1. (0001)-oriented Sc2GaTe surface [P6_3/mmc]: r2SCAN surface energy 1.03 J/m^2
2. CuNiVO4 [P4_122]: r2SCAN+U calculated E_g^dir 0.78 eV
3. NbCo3 [P63/mmc]: r2SCAN formation energy per atom -0.02 eV atom⁻¹; vs expt.: NbCo3 (phase not stated): formation enthalpy -14.1 kcal/mol, or -0.153 eV/atom (298 K)
4. Hf3Au4Sn4 [Cm]: r2SCAN mass density 11.33 g cm⁻³, formation energy with respect to competing phases 16 meV atom⁻¹, atomisation energy per atom 4.58 eV atom⁻¹
5. Li2La6Y2Si6O24(O2) [P-1]: r2SCAN elastic shear modulus 41 GPa, Young's modulus 107 GPa
6. SrRh6As4 [P-6m2]: r2SCAN formation energy per atom -0.68 eV atom⁻¹
7. LiHoGe2Te4 [Pbam]: r2SCAN+rVV10 (remark: 4f moments left out) net magnetization 0.00 μB per atom
8. YZr2N [Cmmm]: r2SCAN formation energy per atom -0.95 eV atom⁻¹
9. Mo3As [P4/nmm]: r2SCAN bulk modulus K 173 GPa
10. LaCu2Si [P6_3/mmc]: r2SCAN calculated bandgap energy 0.00 eV
11. WReON3H2 [Pm]: r2SCAN+rVV10 bulk modulus K 153 GPa
12. 8H-silicon carbide: HSE06 calculated E_g^dir 4.44 eV; vs expt.: SiC (3C, F-43m): smallest direct gap 6.0 eV (298 K)
13. (100)-oriented MgInAlS4 surface [Pnma]: r2SCAN+rVV10 ionisation energy 6.92 eV
14. HgIn14Se14 [R3]: r2SCAN+rVV10 elastic shear modulus 13 GPa, Young's modulus 32 GPa
15. (310)-oriented BaReO3 surface [Pm-3m]: r2SCAN ionisation energy 3.39 eV
16. Ag2MgSiSe4 [I-42m]: r2SCAN+rVV10 formation energy per atom -0.57 eV atom⁻¹
17. Y3O3TeI [P4/nmm]: r2SCAN elastic shear modulus 27 GPa, Young's modulus 66 GPa
18. CdGa2SnN4 [I-4]: r2SCAN bulk modulus K 164 GPa
19. In2AlBAs4 [I-4]: HSE06 calculated bandgap energy 1.45 eV
20. (111)-oriented Ag4PbMg13In2Te20 surface [I-4]: r2SCAN+rVV10 (remark: may be polar) surface energy 0.51 J/m^2
21. CsBC7 [P6_3/mmc]: PBEsol mass density 2.89 g cm⁻³, formation energy with respect to competing phases -3 meV atom⁻¹
22. Lu6Y6Ni2CuGa3Ge6 [Pm]: r2SCAN atomic volume 21.9 Å^3/atom
23. Ba4Fe6O12(SeO4) [I-43m]: r2SCAN+rVV10 atomic volume 18.4 Å^3/atom
24. Pb2HfO6 [P2/c]: r2SCAN net magnetization 0.00 μB per atom
25. Sr2La4Cu4O13 [Cmmm]: r2SCAN maximum local magnetic moment 0.65 μ_B, saturation magnetisation μ_0M_s 0.00 T, absolute DOS spin polarization at E_F 0.00 %, energy advantage of parallel spin alignment over the best alternative arrangement -68.2 meV per magnetic atom
26. LaInS2 [R-3m]: HSE06 with spin-orbit coupling where it matters, averaged at 300 K, over all directions average hole effective mass (HSE06) 0.38 m0
27. Sr5Ge2Te2 [Cmce], neutral V_Te center, Te-rich growth conditions: r2SCANh defect formation energy 4.62 eV
28. Zn2GeSiP4 [I-4]: r2SCAN elastic shear modulus 57 GPa, Young's modulus 142 GPa
29. LaNiGe3 [I4mm], element: Ni: r2SCAN average Ni 2p3/2 screening shift -0.01 eV
30. silver metaborate (AgBO2) [Cc]: r2SCAN mass density 4.38 g cm⁻³, formation energy with respect to competing phases 63 meV atom⁻¹, atomisation energy per atom 5.31 eV atom⁻¹
31. (10-2)-oriented Mg3Hf5O13 surface [P-1]: r2SCAN surface energy 1.45 J/m^2
32. Sr2LaAlO5 [C2]: r2SCAN0 calculated E_g^dir 6.52 eV, mass density 5.55 g cm⁻³, formation energy with respect to competing phases 44 meV atom⁻¹